| Crystal | System | Method | Remark | Result |
|---|---|---|---|---|
| reaction Mo(N(CH3)2)4* → Mo(N(CH3)2)3* + N(CH3)2* on Mo(321) | - | harmonic transition-state theory on rev-vdW-DF2 | this method missed its lab check on barriers; no saddle, as the path falls straight to the products | log10 of the forward rate constant in s⁻¹ at 200 °C 11.8; log10 of the forward rate constant in s⁻¹ at 300 °C 12.0; log10 of the forward rate constant in s⁻¹ at 400 °C 12.0; 300 °C reverse rate constant per site at unit coverages, log10(k/s⁻¹) -8.3; log10 of the fraction of gas-phase collisions with the surface that lead to reaction at 300 °C 0.0 |
| CH2NH* → CH2N* + H* on the Si-terminated NbSi2(10-12) surface | - | harmonic transition-state theory on optB88-vdW//rev-vdW-DF2 | the same calculation in rev-vdW-DF2 missed its lab check on barriers; the surface itself rearranges | log10 of the forward rate constant in s⁻¹ at 200 °C 5.9; log10 of the forward rate constant in s⁻¹ at 300 °C 7.2; log10 of the forward rate constant in s⁻¹ at 400 °C 8.1; 300 °C reverse rate constant per site at unit coverages, log10(k/s⁻¹) 1.8; log10 of the fraction of gas-phase collisions with the surface that lead to reaction at 300 °C 0.0 |
| the reaction CHNH2* → CNH2* + H* on Co/Si-terminated CoSi(100) | - | harmonic transition-state theory on RPBE//rev-vdW-DF2 | - | log10 of the forward rate constant in s⁻¹ at 200 °C 5.9; log10 of the forward rate constant in s⁻¹ at 300 °C 7.3; log10 of the forward rate constant in s⁻¹ at 400 °C 8.3; 300 °C reverse rate constant per site at unit coverages, log10(k/s⁻¹) 10.5 |
| reaction ZrI2* + H* → ZrI* + HI* on Si-terminated ZrSi2(021) (axes c < a < b) | - | harmonic transition-state theory on optB88-vdW//rev-vdW-DF2 | the same calculation in rev-vdW-DF2 missed its lab check on barriers; probably too high; only an estimate, as no saddle converged | log10 of the forward rate constant in s⁻¹ at 200 °C, per site at unit coverages -10.7; log10 of the forward rate constant in s⁻¹ at 300 °C, per site at unit coverages -6.3; log10 of the forward rate constant in s⁻¹ at 400 °C, per site at unit coverages -3.2; 300 °C reverse rate constant per site at unit coverages, log10(k/s⁻¹) 10.5 |
| elementary step Ni(CH3C(O)CHC(CH2)O)(acac)_ad → Ni(acac)_ad + CH3C(O)CHC(CH2)O_ad on the Ni/Si-terminated (111) face of NiSi | acac: acetylacetonate | harmonic transition-state theory on RPBE//rev-vdW-DF2 | close to its periodic image, so may depend on the cell's size; the surface itself rearranges; the barrier may be too low, as DFT didn't follow the whole path | log10 of the forward rate constant in s⁻¹ at 200 °C 8.0; log10 of the forward rate constant in s⁻¹ at 300 °C 8.8; log10 of the forward rate constant in s⁻¹ at 400 °C 9.4 |
| dissociation step CHCHCHCCCH(a) → CHCHCHCC(a) + CH(a) on the Si-terminated (10-11) slab of hexagonal MoSi2 | - | harmonic transition-state theory on optB88-vdW//rev-vdW-DF2 | the same calculation in rev-vdW-DF2 missed its lab check on barriers | log10 of the forward rate constant in s⁻¹ at 200 °C -2.1; log10 of the forward rate constant in s⁻¹ at 300 °C 0.6; log10 of the forward rate constant in s⁻¹ at 400 °C 2.5; 300 °C reverse rate constant per site at unit coverages, log10(k/s⁻¹) -1.5 |
| elementary step *Al(acac)Cl2 → *AlCl2 + *acac on CoAl(110) (Al/Co-terminated) | acac: acetylacetonate | harmonic transition-state theory on r2SCAN+rVV10//rev-vdW-DF2 | the same calculation in rev-vdW-DF2 missed its lab check on barriers; the slab's lower magnetic state isn't used | log10 of the forward rate constant in s⁻¹ at 200 °C 3.0; log10 of the forward rate constant in s⁻¹ at 300 °C 4.8; log10 of the forward rate constant in s⁻¹ at 400 °C 6.0; 300 °C reverse rate constant per site at unit coverages, log10(k/s⁻¹) 9.6; log10 of the fraction of gas-phase collisions with the surface that lead to reaction at 300 °C 0.0 |
| the reaction Ir(C2H4)* → Ir* + C2H4* on Al/Ir-terminated IrAl(110) | - | harmonic transition-state theory on rev-vdW-DF2 | this method missed its lab check on barriers; no saddle was found on the path | log10 of the forward rate constant in s⁻¹ at 200 °C 1.0; log10 of the forward rate constant in s⁻¹ at 300 °C 3.1; log10 of the forward rate constant in s⁻¹ at 400 °C 4.6; 300 °C reverse rate constant per site at unit coverages, log10(k/s⁻¹) 7.4 |
| AlHF(ads) → AlF(ads) + H(ads) on NiAl(110) with mixed Al/Ni termination | - | harmonic transition-state theory on rev-vdW-DF2 | this method missed its lab check on barriers | log10 of the forward rate constant in s⁻¹ at 200 °C 12.8; log10 of the forward rate constant in s⁻¹ at 300 °C 12.9; log10 of the forward rate constant in s⁻¹ at 400 °C 12.9; 300 °C reverse rate constant per site at unit coverages, log10(k/s⁻¹) 11.2 |
| bond cleavage in Ta(NH2)F3* yielding Ta(NH2)F2* + F* on ε-TaN(10-11) terminated by N atoms | - | harmonic transition-state theory on r2SCAN+rVV10//rev-vdW-DF2 | the same calculation in rev-vdW-DF2 missed its lab check on barriers | log10 of the forward rate constant in s⁻¹ at 200 °C 5.2; log10 of the forward rate constant in s⁻¹ at 300 °C 6.7; log10 of the forward rate constant in s⁻¹ at 400 °C 7.7; 300 °C reverse rate constant per site at unit coverages, log10(k/s⁻¹) 1.5 |
| splitting of an adsorbed O2 molecule into 2 O adatoms on W(110) | - | harmonic transition-state theory on optB88-vdW//rev-vdW-DF2 | the same calculation in rev-vdW-DF2 missed its lab check on barriers; it probably has a faster way to split; the saddle is mainly another motion than the bond's breaking | log10 of the forward rate constant in s⁻¹ at 200 °C 11.5; log10 of the forward rate constant in s⁻¹ at 300 °C 11.6; log10 of the forward rate constant in s⁻¹ at 400 °C 11.8; 300 °C reverse rate constant per site at unit coverages, log10(k/s⁻¹) -48.4; log10 of the fraction of gas-phase collisions with the surface that lead to reaction at 300 °C 0.0 |
| bond scission of adsorbed CH3NH2 that gives CH3NH* and H* on iridium (111) | - | harmonic transition-state theory on optB88-vdW//rev-vdW-DF2 | the same calculation in rev-vdW-DF2 missed its lab check on barriers | log10 of the forward rate constant in s⁻¹ at 200 °C 2.2; log10 of the forward rate constant in s⁻¹ at 300 °C 4.1; log10 of the forward rate constant in s⁻¹ at 400 °C 5.5; 300 °C reverse rate constant per site at unit coverages, log10(k/s⁻¹) 6.0; log10 of the fraction of gas-phase collisions with the surface that lead to reaction at 300 °C -0.5 |
| CH3CH(CH3)CH3* → CH3CH(CH2)CH3* + H* on the Al-terminated RuAl(100) surface | - | harmonic transition-state theory on RPBE//rev-vdW-DF2 | the reactant is unbound in this method, so this means little | log10 of the forward rate constant in s⁻¹ at 200 °C -5.2; log10 of the forward rate constant in s⁻¹ at 300 °C -2.3; log10 of the forward rate constant in s⁻¹ at 400 °C -0.2 |
| SiBrCl3* → SiCl3* + Br* on the Si-terminated TaSi2(10-12) surface | - | harmonic transition-state theory on r2SCAN+rVV10//rev-vdW-DF2 | the same calculation in rev-vdW-DF2 missed its lab check on barriers | log10 of the forward rate constant in s⁻¹ at 200 °C 7.5; log10 of the forward rate constant in s⁻¹ at 300 °C 8.3; log10 of the forward rate constant in s⁻¹ at 400 °C 9.0; 300 °C reverse rate constant per site at unit coverages, log10(k/s⁻¹) -2.5; log10 of the fraction of gas-phase collisions with the surface that lead to reaction at 300 °C -4.6 |
| bond scission of adsorbed CH3I that gives CH3* and I* on ruthenium (0001) | - | harmonic transition-state theory on rev-vdW-DF2 | this method missed its lab check on barriers | log10 of the forward rate constant in s⁻¹ at 200 °C 9.3; log10 of the forward rate constant in s⁻¹ at 300 °C 9.8; log10 of the forward rate constant in s⁻¹ at 400 °C 10.1; 300 °C reverse rate constant per site at unit coverages, log10(k/s⁻¹) -6.7; log10 of the fraction of gas-phase collisions with the surface that lead to reaction at 300 °C 0.0 |
| SiBrI(a) → SiI(a) + Br(a) step on the C49-TiSi2(021) slab terminated by Si (bulk cell with a < c < b) | - | harmonic transition-state theory on r2SCAN+rVV10//rev-vdW-DF2 | the same calculation in rev-vdW-DF2 missed its lab check on barriers; the surface itself rearranges | log10 of the forward rate constant in s⁻¹ at 200 °C 10.0; log10 of the forward rate constant in s⁻¹ at 300 °C 10.4; log10 of the forward rate constant in s⁻¹ at 400 °C 10.7; 300 °C reverse rate constant per site at unit coverages, log10(k/s⁻¹) 2.1 |
| the reaction CH2CH* → CH2C* + H* on Rh(111) | - | harmonic transition-state theory on optB88-vdW//rev-vdW-DF2 | the same calculation in rev-vdW-DF2 missed its lab check on barriers | log10 of the forward rate constant in s⁻¹ at 200 °C 11.9; log10 of the forward rate constant in s⁻¹ at 300 °C 12.1; log10 of the forward rate constant in s⁻¹ at 400 °C 12.2; 300 °C reverse rate constant per site at unit coverages, log10(k/s⁻¹) 7.7 |
| NH2NH(ads) → NHNH(ads) + H(ads) on HfN(100) with mixed Hf/N termination | - | harmonic transition-state theory on r2SCAN+rVV10//rev-vdW-DF2 | the same calculation in rev-vdW-DF2 missed its lab check on barriers; the program warned about an electronic state | log10 of the forward rate constant in s⁻¹ at 200 °C 2.9; log10 of the forward rate constant in s⁻¹ at 300 °C 4.6; log10 of the forward rate constant in s⁻¹ at 400 °C 5.8; 300 °C reverse rate constant per site at unit coverages, log10(k/s⁻¹) -1.1 |
| Mo(NH3)Cl5* decomposition to Mo(NH3)Cl4* + Cl* over Mo/N-terminated β-Mo2N(001) | - | harmonic transition-state theory on rev-vdW-DF2 | this method missed its lab check on barriers; further bonds break past the saddle | log10 of the forward rate constant in s⁻¹ at 200 °C 6.4; log10 of the forward rate constant in s⁻¹ at 300 °C 7.5; log10 of the forward rate constant in s⁻¹ at 400 °C 8.3; 300 °C reverse rate constant per site at unit coverages, log10(k/s⁻¹) -16.7 |
| the reaction Ru(Cp)* → Ru(cyclo[CCHCHCHCH])* + H* on Ru/Si-terminated CsCl-type RuSi(110) | - | harmonic transition-state theory on rev-vdW-DF2 | this method missed its lab check on barriers | log10 of the forward rate constant in s⁻¹ at 200 °C -1.7; log10 of the forward rate constant in s⁻¹ at 300 °C 0.7; log10 of the forward rate constant in s⁻¹ at 400 °C 2.4; 300 °C reverse rate constant per site at unit coverages, log10(k/s⁻¹) 6.4 |
| the reaction TaBr* + H* → Ta* + HBr* on Al-terminated Al3Ta(110) | - | harmonic transition-state theory on rev-vdW-DF2 | this method missed its lab check on barriers; a lower minimum lies just before the saddle | log10 of the forward rate constant in s⁻¹ at 200 °C, per site at unit coverages -8.3; log10 of the forward rate constant in s⁻¹ at 300 °C, per site at unit coverages -4.6; log10 of the forward rate constant in s⁻¹ at 400 °C, per site at unit coverages -1.9 |
| the reaction Ti(NH)Cl* → TiCl* + NH* on N/Ti-terminated TiN(100) | - | harmonic transition-state theory on rev-vdW-DF2 | this method missed its lab check on barriers; the saddle has no imaginary mode on a rigid slab | log10 of the forward rate constant in s⁻¹ at 200 °C -15.7; log10 of the forward rate constant in s⁻¹ at 300 °C -10.7; log10 of the forward rate constant in s⁻¹ at 400 °C -7.2; 300 °C reverse rate constant per site at unit coverages, log10(k/s⁻¹) 10.6 |
| reaction Al(Me-amd)(CH3)* → Al(Me-amd)* + CH3* on Al-terminated θ-CuAl2(001) precovered with 8.2 N per nm² | 1.46 nm² cell, Me-amd: N,N'-dimethylacetamidinate | harmonic transition-state theory on RPBE//rev-vdW-DF2 | the surface itself rearranges; the saddle has no imaginary mode on a rigid slab; the search may have missed a lower arrangement of the layer; may include a further rebuilding of the surface | log10 of the forward rate constant in s⁻¹ at 200 °C -4.1; log10 of the forward rate constant in s⁻¹ at 300 °C -1.2; log10 of the forward rate constant in s⁻¹ at 400 °C 0.8; 300 °C reverse rate constant per site at unit coverages, log10(k/s⁻¹) -4.9 |
| bond scission of adsorbed CH3N that gives CH2N* and H* on cobalt (0001) | - | harmonic transition-state theory on r2SCAN+rVV10//rev-vdW-DF2 | the same calculation in rev-vdW-DF2 missed its lab check on barriers | log10 of the forward rate constant in s⁻¹ at 200 °C 7.2; log10 of the forward rate constant in s⁻¹ at 300 °C 8.2; log10 of the forward rate constant in s⁻¹ at 400 °C 8.8; 300 °C reverse rate constant per site at unit coverages, log10(k/s⁻¹) 6.9 |
| step c-[CH(SiCl)CHCHCHCH](ad) → c-[CH(Si)CHCHCHCH](ad) + Cl(ad) on the Si-terminated (011) facet of PtSi (b < a < c) | - | harmonic transition-state theory on RPBE//rev-vdW-DF2 | only an estimate, as no saddle converged | log10 of the forward rate constant in s⁻¹ at 200 °C 7.5; log10 of the forward rate constant in s⁻¹ at 300 °C 8.4; log10 of the forward rate constant in s⁻¹ at 400 °C 9.0; 300 °C reverse rate constant per site at unit coverages, log10(k/s⁻¹) 5.3 |
| elementary step SiCl2N(C(CH3)(NCH3))(CH3)* → SiCl2* + Me-amd* on the silicon-terminated (111) surface of NiSi2 | Me-amd: N,N'-dimethylacetamidinate | harmonic transition-state theory on rev-vdW-DF2 | this method missed its lab check on barriers | log10 of the forward rate constant in s⁻¹ at 200 °C 4.9; log10 of the forward rate constant in s⁻¹ at 300 °C 6.3; log10 of the forward rate constant in s⁻¹ at 400 °C 7.4; 300 °C reverse rate constant per site at unit coverages, log10(k/s⁻¹) 6.7 |
| step with initial state CN* and final state C* + N* on Ni (111) | - | harmonic transition-state theory on r2SCAN+rVV10//rev-vdW-DF2 | the same calculation in rev-vdW-DF2 missed its lab check on barriers | log10 of the forward rate constant in s⁻¹ at 200 °C -11.0; log10 of the forward rate constant in s⁻¹ at 300 °C -6.9; log10 of the forward rate constant in s⁻¹ at 400 °C -4.0; 300 °C reverse rate constant per site at unit coverages, log10(k/s⁻¹) 0.7 |
| CH2NC* fragmentation step giving CH2* + CN* on a RhAl(110) slab with an Al/Rh mixed termination | - | harmonic transition-state theory on optB88-vdW//rev-vdW-DF2 | the same calculation in rev-vdW-DF2 missed its lab check on barriers | log10 of the forward rate constant in s⁻¹ at 200 °C 7.2; log10 of the forward rate constant in s⁻¹ at 300 °C 8.3; log10 of the forward rate constant in s⁻¹ at 400 °C 9.1; 300 °C reverse rate constant per site at unit coverages, log10(k/s⁻¹) 6.6 |
| surface reaction Al(C2H5)3F* + TiF3* → Al(C2H5)2F* + Ti(C2H5)F3* on the Al-terminated γ-TiAl(110) surface | - | harmonic transition-state theory on RPBE//rev-vdW-DF2 | may include the slab's own magnetism; a lower minimum lies just before the saddle | log10 of the forward rate constant in s⁻¹ at 200 °C, per site at unit coverages 3.6; log10 of the forward rate constant in s⁻¹ at 300 °C, per site at unit coverages 5.2; log10 of the forward rate constant in s⁻¹ at 400 °C, per site at unit coverages 6.3 |
| fragmentation of adsorbed Al(CH3)F into AlF and CH3 adspecies on Al-terminated Al3Ti(110) | - | harmonic transition-state theory on optB88-vdW//rev-vdW-DF2 | the same calculation in rev-vdW-DF2 missed its lab check on barriers | log10 of the forward rate constant in s⁻¹ at 200 °C 6.8; log10 of the forward rate constant in s⁻¹ at 300 °C 7.8; log10 of the forward rate constant in s⁻¹ at 400 °C 8.5; 300 °C reverse rate constant per site at unit coverages, log10(k/s⁻¹) 12.4 |
| reaction Co(acac)* + H* → Co* + Hacac* on Si-terminated CoSi2(111) | Hacac: acetylacetone (enol), acac: acetylacetonate | harmonic transition-state theory on RPBE//rev-vdW-DF2 | - | log10 of the forward rate constant in s⁻¹ at 200 °C, per site at unit coverages 6.0; log10 of the forward rate constant in s⁻¹ at 300 °C, per site at unit coverages 7.5; log10 of the forward rate constant in s⁻¹ at 400 °C, per site at unit coverages 8.5; 300 °C reverse rate constant per site at unit coverages, log10(k/s⁻¹) 12.9 |
| bond scission of adsorbed CH3CHCH2 that gives CH3CCH2* and H* on copper (111) | - | harmonic transition-state theory on RPBE//rev-vdW-DF2 | the reactant is unbound in this method, so this means little | log10 of the forward rate constant in s⁻¹ at 200 °C -0.6; log10 of the forward rate constant in s⁻¹ at 300 °C 1.8; log10 of the forward rate constant in s⁻¹ at 400 °C 3.5 |